First-principles data

In experiments on PtS2 (P-3m1), the band gap is 0.95 eV (layer-type structure). HSE06+D3 predicts that 1T-PtS2 [P-3m1] has a theoretical band gap of 0.71 eV.
In the lab, Cr2O3 (R-3c) shows a band gap of 3.5 eV (eskolaite). HISS predicts that Cr2O3 [R-3c] (on the r2SCAN+U structure) has a theoretical band gap of 5.81 eV.